Simulation summary

| Crystal | Space group | Case | Functional | Resistivity times mean free path, ρλ (mean over directions) [10⁻¹⁶ Ω m²] | Resistivity times mean free path, ρλ (in the basal plane) [10⁻¹⁶ Ω m²] | Resistivity times mean free path, ρλ (along c) [10⁻¹⁶ Ω m²] |
|---|---|---|---|---|---|---|
| CoIr | P-3m1 | 2 + 2 superlattice | PBEsol | 6.252 | 5.990 | 6.849 |